hexagonal CdSe, uniaxial strain ∥ [1-100]: +1.2% | Stillinger-Weber (force field) | energy relative to the unstrained structure 0.997 meV per atom | σ (uniaxial, tension positive) 0.964 GPa
CaPtGa6 [P4/mmm], +0.5% biaxial strain in the (001) plane | PET-OMAD-S (machine-learned potential) | energy relative to the unstrained structure 0.161 meV per atom | avg. in-plane stress (+ = tension) 0.279 GPa